With DFT (PBEsol), we obtain for Ru substituting for Si at the coincidence interface of C54 TiSi2(001) with Ti-terminated TiN(111) (one solute atom per 1.38 nm², matched at 7:19 surface cells, rotated by 4.2°, TiN strained by -3.1% and -3.6%, with a the shortest axis and c the longest) (remark: the same calculation in r2SCAN missed its lab check; an idealized interface, with no sites tried inside the TiN; may depend strongly on the coverage; the host has moments that may be an artifact; the interface was relaxed in a higher electronic state; the conductor would break within itself first) a Rice-Wang change in the work of separation per solute atom (negative if embrittling) (solute on the TiN fracture surface) of 1.61 eV. Calculations on Ru on the W site at the tetragonal WSi₂(110)/Si-terminated 3C-SiC(111) coincidence interface (interfacial solute density of one atom per 0.71 nm², 4:9 surface cells in coincidence at 0.2°, SiC side strained by -1.7% and -2.5%) with DFT (PBEsol) (remark: the same calculation in r2SCAN missed its lab check; an idealized interface, with no sites tried inside the SiC; includes a transfer of charge that parted faces wouldn't have) yield a Rice-Wang change in the work of separation per solute atom (negative if embrittling) (solute on the SiC fracture surface) of 2.92 eV. With RPBE, we obtain for Cu at the Ir(111)/TiN(001) coincidence interface (interfacial solute density of one atom per 1.02 nm², 16:11 surface cells in coincidence at 4.3°, TiN side strained by 3.6% and 0.3%) (remark: the same calculation in r2SCAN missed its lab check; an idealized interface, with no sites tried inside the TiN) a Rice-Wang change in the work of separation per solute atom (negative if embrittling) (solute on the TiN fracture surface) of 1.78 eV. Calculations on the Ru(0001)/β-Si₃N₄(0001) CSL heterointerface containing Al (interfacial solute density of one atom per 1.58 nm², 25:3 surface cells in coincidence at 30°, Si₃N₄ side strained by 2.6% and 2.6%) with RPBE (remark: the same calculation in r2SCAN missed its lab check; an idealized interface, with no sites tried inside the Si3N4; the fracture surfaces are metastable; includes a transfer of charge that parted faces wouldn't have) yield a Rice-Wang change in the work of separation per solute atom (negative if embrittling) (solute on the Si3N4 fracture surface) of 0.52 eV. With RPBE, we obtain for boron at the coincidence-lattice interface of copper (111) with the (0001) face of β-phase Si₃N₄ (interfacial solute density of one atom per 0.50 nm², 9:1 surface cells in coincidence at 0°, Si₃N₄ side strained by -0.3% and -0.3%) (remark: the same calculation in r2SCAN missed its lab check; an idealized interface, with no sites tried inside the Si3N4; the fracture surfaces are metastable; the conductor would break within itself first; holds only for this coverage, as the guest rebuilds the face; includes a transfer of charge that parted faces wouldn't have) a Rice-Wang change in the work of separation per solute atom (negative if embrittling) (solute on the Si3N4 fracture surface) of -1.79 eV. Calculations on Sb_Si at the coincidence-site-lattice interface between Si-terminated CoSi₂(111) and N-terminated wurtzite AlN(000-1) (interfacial solute density of one atom per 1.10 nm², 9:13 surface cells in coincidence at 13.9°, AlN side strained by 0.7% and 0.7%) with RPBE (remark: the same calculation in r2SCAN missed its lab check; an idealized interface, with no sites tried inside the AlN; the conductor would break within itself first) yield a Rice-Wang change in the work of separation per solute atom (negative if embrittling) (solute on the CoSi2 fracture surface) of -1.17 eV. With RPBE, we obtain for P substituting for Al at the coincidence interface of Al-terminated θ-CuAl2(001) with Ti(0001) (one solute atom per 1.08 nm², matched at 3:15 surface cells, rotated by 15°, Ti strained by 0.1% and -3.6%) (remark: the same calculation in r2SCAN missed its lab check; an idealized interface, with no sites tried inside the Ti; the partner has distorted; may depend strongly on the coverage; the interface was relaxed in a higher electronic state; the conductor would break within itself first; the fracture surfaces are metastable) a Rice-Wang change in the work of separation per solute atom (negative if embrittling) (solute on the CuAl2 fracture surface) of 0.67 eV. With RPBE, we obtain for MoSi₂ (C11b) (211) twin boundary with W on Si sites (one solute per 0.85 nm² of boundary area) (remark: not checked against measurements) a Rice-Wang change in the work of separation per solute atom (negative if embrittling) (solute at its most stable site on either fracture surface) of 0.42 eV. Calculations on Ru substituting for Al at the coincidence interface of NiAl(110) with Ru(0001) (1 solute per 0.93 nm², 8:15 surface unit cell match, twist angle 30°, Ru strain -0.2% and -2.2%) with DFT (PBEsol) (remark: the same calculation in r2SCAN missed its lab check; an idealized interface, with no sites tried inside the Ru; the conductor would break within itself first) yield a Rice-Wang change in the work of separation per solute atom (negative if embrittling) (solute on the NiAl fracture surface) of 0.21 eV. Calculations on Zn dopant at the coincidence-matched Ru(0001)–Ti(0001) heterointerface (1 solute per 1.01 nm², 16:13 surface unit cell match, twist angle 13.9°, Ti strain 2.2% and 2.2%) with DFT (PBEsol) (remark: the same calculation in r2SCAN missed its lab check; an idealized interface, with no sites tried inside the Ti; the conductor would break within itself first) yield a Rice-Wang change in the work of separation per solute atom (negative if embrittling) (solute on the Ru fracture surface) of -0.74 eV.